When BaMgSiSe4 (space group P21/m, #11) is calculated with r2SCAN+rVV10, the mean Bader basin volume V_Bader of Ba is 27.8 Å³, the mean Bader basin volume V_Bader of Mg is 6.8 Å³, the mean Bader basin volume V_Bader of Si is 7.9 Å³ and the mean Bader basin volume V_Bader of Se is 36.0 Å³.

We ran r²SCAN on Ti3Nb3B4 (space group Amm2, #38) and found that its Ti 3d electron count per atom (filled states) is 2.8, its centre of gravity of the occupied Ti 3d states with respect to the Fermi energy is -1.46 eV, its Nb 4d electron count per atom (filled states) is 4.2, its centre of gravity of the occupied Nb 4d states with respect to the Fermi energy is -2.28 eV, its B 2p electron count per atom (filled states) is 2.6 and its centre of gravity of the occupied B 2p states with respect to the Fermi energy is -2.98 eV.

When V7Ga (space group I4/mmm) is calculated with r²SCAN, the L* (CIELAB colour) is 77, the color coordinate a* is 2, the b* value is 2 and the C*_ab is 3.

We ran r2SCAN+U on PuH2CP2O6 (space group C2/m) and found that its magnetic moment is 0.3 μB per atom.

We ran r²SCAN on ZnIn2Ga6 (space group P2/m, #10) and found that its C11 is 77.3 GPa, its C12 is 40.1 GPa, its C13 is 50.8 GPa, its C22 is 85.8 GPa, its C23 is 33.2 GPa and its C33 is 82.0 GPa.

When Rb6BaCl8 (space group Fm-3m, #225) is calculated with r2SCAN+rVV10 shifted to the HSE06 gap, the n_∞ is 1.53, the high-frequency relative permittivity is 2.35, the RI at 589 nm is 1.55, the Abbe no. is 49, the photon energy at which the direct absorption coefficient reaches 1 μm⁻¹ is 6.47 eV and the calculated absorption threshold measured from the band-gap energy is 0.01 eV.

When CdBi2 (space group Pnnm, #58) is calculated with r2SCAN+rVV10, the density of states at the Fermi level is 0.47 per eV per atom.

We ran r2SCAN+rVV10 on Cu2PS5 (space group P1, #1) and found that its electric field gradient (EFG) V_zz at phosphorus nuclei is 2.45 ×10²¹ V/m² and its phosphorus electric field gradient (EFG) asymmetry parameter is 0.59.

We ran r2SCAN+U on NASICON-type Na4Fe2(PO4)3 and found that its antiferromagnetic ordering temperature is 46 K, its mean-field ordering temperature is 199 K, its Curie-Weiss temperature θ_CW is 132 K, its magnon bandwidth is 42 meV and its highest magnon speed is 2.1 km/s.

We ran r²SCAN on C40 CrSi2 (space group P6222) and found that its electric field gradient (EFG) V_zz at chromium nuclei is -1.82 ×10²¹ V/m², its chromium electric field gradient (EFG) asymmetry parameter is 0.21, its modulus of the chromium nuclear quadrupole coupling e²Qq/h is 6.60 MHz, its frequency of the uppermost Cr NQR line is 3.32 MHz, its electric field gradient (EFG) V_zz at silicon nuclei is -1.23 ×10²¹ V/m² and its silicon electric field gradient (EFG) asymmetry parameter is 0.57.

When Ba3Y2WO9 (space group P-3m1) is calculated with r²SCAN, the C11 is 226 GPa, the C12 is 80.8 GPa, the C13 is 88.0 GPa, the C33 is 222 GPa, the C44 is 84.1 GPa and the C14 is -22.0 GPa.

We ran r²SCAN on Y5Sn (space group Cmmm, #65) and found that its worst-axis resistivity scaling figure of merit ρ_0 × λ is 43.4 ×10⁻¹⁶ Ω m².

We ran r²SCAN on Cu2BS3 (space group Cc) and found that its volume-normalised absorption cross-section of a small spherical particle in water over 400–700 nm is 4.8 μm²/μm³ and its volume-normalised absorption cross-section of a small spherical particle in water over 700–1350 nm is 22 μm²/μm³.

We ran r2SCAN shifted to the HSE06 gap on Sr2LaSbO6 (space group P21/c, #14) and found that its n_∞ is 1.88, its high-frequency relative permittivity is 3.55, its RI at 589 nm is 1.91, its static electronic birefringence is 0.015, its birefringence at a wavelength of 589 nm is 0.016 and its Abbe no. is 45.

We ran r²SCAN on BaAuIn2Sn (space group I4mm, #107) and found that its modulus of the indium nuclear quadrupole coupling e²Qq/h is 179 MHz, its frequency of the uppermost In NQR line is 29.0 MHz, its electric field gradient (EFG) V_zz at tin nuclei is -2.74 ×10²¹ V/m² and its tin electric field gradient (EFG) asymmetry parameter is 0.00.

We ran r²SCAN on ScHfGe2 (space group Amm2, #38) and found that its B_0 is 116 GPa.

We ran r²SCAN on K2TlGaO4 (space group I-4) and found that its m_e* is 0.46 m0.

When LiTlMnBr4 (space group I-4, #82) is calculated with r2SCAN+U+rVV10, the electric field gradient (EFG) V_zz at manganese nuclei is 8.25 ×10²¹ V/m², the manganese electric field gradient (EFG) asymmetry parameter is 0.00, the modulus of the manganese nuclear quadrupole coupling e²Qq/h is 65.8 MHz, the frequency of the uppermost Mn NQR line is 19.8 MHz, the electric field gradient (EFG) V_zz at bromine nuclei is 11.8 ×10²¹ V/m² and the bromine electric field gradient (EFG) asymmetry parameter is 0.48.

We ran r2SCAN+rVV10 on Cs3RbCu2P2 (space group Pm, #6) and found that its effective mass of electrons at an angle of 13° to the normal of the ab plane is 0.35 m0, its m_e* along b is 0.37 m0 and its electron mass 13° off the a-axis is 0.53 m0.

We ran r2SCAN+rVV10 on C14H14N4O6 (space group P-1) and found that its formation energy is -0.4 eV per atom.

When ZrNbCu2Ge4 (space group P4mm, #99) is calculated with r²SCAN, the Ge 4s electron count per atom (filled states) is 1.4, the centre of gravity of the occupied Ge 4s states with respect to the Fermi energy is -9.13 eV, the Ge 4p electron count per atom (filled states) is 2.9 and the centre of gravity of the occupied Ge 4p states with respect to the Fermi energy is -3.62 eV.

When C10H18AuClCuN4O4 (space group C2221, #20) is calculated with r2SCAN+rVV10, the magnitude of the Cu spin magnetic moment with spin-orbit coupling is 0.63 Bohr magnetons.

When Ag2Fe(BO3)2 (space group P-1, #2) is calculated with r2SCAN+U, the C11 is 254 GPa, the C12 is 97.4 GPa, the C13 is 104 GPa, the C22 is 273 GPa, the C23 is 81.5 GPa and the C33 is 137 GPa.

We ran r²SCAN on FrSc5S8 (space group C2/m, #12) and found that its E_above_hull is 0.0 meV atom⁻¹, its mass per unit volume is 3.58 g/cm^3 and its formation energy with SOC is -2.162 eV per atom.

We ran r²SCAN on Co3S4 (space group Fd-3m, #227) and found that its m_e* (DOS) is 5.5 m0, its effective density of states at the conduction band edge at 300 K is 3.2e+20 cm⁻³, its E(next same-spin CB) − E(lowest CB) is 0.00 eV, its hole effective mass is 1.2 m0, its hole density-of-states effective mass is 8.5 m0 and its valence band effective density of states N_v at 300 K is 6.2e+20 cm⁻³.

We ran r2SCAN+rVV10 on Li2SrSiTe4 (space group I-42m, #121) and found that its modulus of the strontium nuclear quadrupole coupling e²Qq/h is 7.59 MHz, its frequency of the uppermost Sr NQR line is 1.27 MHz, its electric field gradient (EFG) V_zz at silicon nuclei is 0.36 ×10²¹ V/m², its silicon electric field gradient (EFG) asymmetry parameter is 0.00, its electric field gradient (EFG) V_zz at tellurium nuclei is 46.4 ×10²¹ V/m² and its tellurium electric field gradient (EFG) asymmetry parameter is 0.14.

When KAmGeS4 (space group P21, #4) is calculated with r2SCAN+rVV10, the mean Bader basin volume V_Bader of K is 21.6 Å³, the mean Bader basin volume V_Bader of Am is 20.1 Å³, the mean Bader basin volume V_Bader of Ge is 12.1 Å³ and the mean Bader basin volume V_Bader of S is 31.2 Å³.

When Cs3K2NpF9 (space group P-3m1) is calculated with r2SCAN+U, the formation energy is -3.3 eV per atom.

When IrTe8I5 (space group P-1, #2) is calculated with r2SCAN+rVV10, the E_above_hull is 5 meV atom⁻¹, the cohesion energy is 2.66 eV per atom, the mass per unit volume is 6.11 g/cm^3 and the formation energy with SOC is -0.156 eV per atom.

When TlPbNpBr6 (space group Cc, #9) is calculated with r2SCAN+rVV10, the shortest Np–Br bond length is 2.89 Å, the shortest Pb–Br bond length is 2.98 Å and the shortest Tl–Br bond length is 3.24 Å.

When V4SbSe8 (space group I-4m2, #119) is calculated with r²SCAN, the mean net atomic charge of V from Bader analysis is 1.35 e, the mean net atomic charge of Sb from Bader analysis is 0.96 e and the mean net atomic charge of Se from Bader analysis is -0.80 e.

We ran r2SCAN+rVV10 on Sr2ScAg3Sb4 (space group P-4m2, #115) and found that its electric field gradient (EFG) V_zz at strontium nuclei is 0.31 ×10²¹ V/m², its strontium electric field gradient (EFG) asymmetry parameter is 0.70, its modulus of the strontium nuclear quadrupole coupling e²Qq/h is 2.27 MHz, its frequency of the uppermost Sr NQR line is 0.363 MHz, its electric field gradient (EFG) V_zz at scandium nuclei is -0.34 ×10²¹ V/m² and its scandium electric field gradient (EFG) asymmetry parameter is 0.00.